[r2SCAN] HfMoN2 [P-6m2]: volume = 11 Å³/atom
[PBEsol] Pd5Ag2Se [I4mm], on the lattice of Pd5Ag2Te: density of states within about 0.2 eV of the Fermi level = 0.541 states/eV per atom, shear modulus (Hill average) = 22.65 GPa, Young's modulus (Hill average) = 64.05 GPa, elastic constant C11 = 129.0 GPa, elastic constant C12 = 123.2 GPa, elastic constant C13 = 109.7 GPa
[PET-OMat-S (machine-learned potential)] RuGe2 [Cmce]: formation energy = -0.1 eV/atom
[PBEsol+D3] C6H5I2N [P212121], +1% biaxial strain in the (010) plane: hole mass (harmonic mean over directions) = 4.188 m_e
[PBEsol] cubic CsCdCl3: lowest optical phonon at the zone centre (negative if imaginary) = 48.86 cm⁻¹
[PBEsol] Hf3TiBi2As2 [P3m1]: volume = 21 Å³/atom
[r2SCAN] SrMoO3 [Imma], +0.75% uniaxial strain along [001]: energy relative to the unstrained cell = 0.402 meV/atom, uniaxial stress, positive in tension = 1.495 GPa
[QSGW] CdHfO3 [R-3]: theoretical band gap = 5.5 eV